{"compound": "intermetallic Nb6Cr7(10-11) surface", "space_group": "R-3m", "system": "4.2 Å film", "method": "HSE06", "remark": "doubtful: it includes the strain energy of another functional's geometry", "surface formation energy [J m⁻²]": 2.93}
{"compound": "Cd3Hg2S2Te3(010) surface", "space_group": "Cm", "system": "4.4 Å film", "method": "PET-OMat-S (machine-learned potential)", "surface formation energy [J m⁻²]": 0.12}
{"compound": "MoAl", "space_group": "P4/nmm", "system": "(100) surface, 6.4 Å film", "method": "PBEsol", "surface formation energy [J m⁻²]": 2.78}
{"compound": "Ba4SbBr5(010) surface", "space_group": "C2/m", "system": "7.4 Å film", "method": "HSE06", "surface formation energy [J m⁻²]": 0.35}
{"compound": "BiAlO3", "space_group": "Pnma", "system": "(100) surface, 8.1 Å film", "method": "r2SCAN", "surface formation energy [J m⁻²]": 1.13}
{"compound": "MgY8S4 (magnesium yttrium sulfide)", "space_group": "I4/m", "system": "(101) surface plane, 11.0 Å film", "method": "PET-OMAD-S (machine-learned potential)", "surface formation energy [J m⁻²]": 1.06}
{"compound": "Ag2HgSiSe3Te(010) surface", "space_group": "Cm", "system": "12.5 Å film", "method": "r2SCAN", "surface formation energy [J m⁻²]": 0.27}
{"compound": "Ru2BiO6", "space_group": "P-31m", "system": "(11-20) surface, 10.4 Å film", "method": "mBEEF", "remark": "doubtful: it includes the strain energy of another functional's geometry", "surface formation energy [J m⁻²]": 0.97}
{"compound": "CsLiTlBi", "space_group": "R3m", "system": "(11-20) surface, 9.8 Å film", "method": "LDA", "remark": "doubtful: it includes the strain energy of another functional's geometry", "surface formation energy [J m⁻²]": 0.38}
{"compound": "BaAgF5 (barium silver fluoride)", "space_group": "P-1", "system": "(100) surface plane, 8.3 Å film", "method": "vdW-DF2", "remark": "doubtful: it includes the strain energy of another functional's geometry", "surface formation energy [J m⁻²]": 0.48}
{"compound": "SrCd2", "space_group": "Imma", "system": "(110) surface, 6.4 Å film", "method": "r2SCAN", "surface formation energy [J m⁻²]": 0.75}
{"compound": "V2WFe", "space_group": "Fm-3m", "system": "(110) surface, 10.4 Å film", "method": "LDA", "remark": "doubtful: it includes the strain energy of another functional's geometry", "surface formation energy [J m⁻²]": 3.50}
{"compound": "MgSc2O (magnesium scandium oxide)", "space_group": "R3m", "system": "(11-20) surface plane, 6.4 Å film", "method": "HSE06", "remark": "doubtful: it includes the strain energy of another functional's geometry", "surface formation energy [J m⁻²]": 1.08}
{"compound": "CuFe2S3", "space_group": "Pnma", "system": "(010) surface, 9.6 Å film", "method": "LDA", "remark": "doubtful: it includes the strain energy of another functional's geometry", "surface formation energy [J m⁻²]": 1.04}
{"compound": "intermetallic Sr2Ni3(10-10) surface", "space_group": "P-3m1", "system": "10.5 Å film", "method": "HSE03", "remark": "doubtful: it includes the strain energy of another functional's geometry", "surface formation energy [J m⁻²]": 1.03}
{"compound": "intermetallic YScSn(001) surface", "space_group": "P4/nmm", "system": "8.1 Å film", "method": "PBEsol", "surface formation energy [J m⁻²]": 0.78}